Calculated properties

transition-state theory on optB88-vdW//r2SCAN+rVV10 predicts that the reaction imidazole → N2C3H3* + H* (by N-H scission, opening one of the surface's Si-O bonds) on methylated a-SiO₂ (SiOCH model) with 2.8 Si-CH₃ and 1.4 OH per nm² (A = 1.45 nm², P = 10 Pa) (remark: r2SCAN+rVV10 missed its lab check on sticking probabilities; a lower path may exist; one patch of a glass that a learned potential made; the product can fall back, so it assumes a further step that takes 1 s; the slab may have a lower form; with estimated vibrations) has a log10 of the net rate per site in s⁻¹, ignoring competing reactions (150 °C) of -23.3, a log10 of the net rate per site in s⁻¹, ignoring competing reactions (250 °C) of -21.1, a log10 of the net rate per site in s⁻¹, ignoring competing reactions (350 °C) of -19.9 and a log10 of the net rate per site in s⁻¹, ignoring competing reactions (450 °C) of -19.0.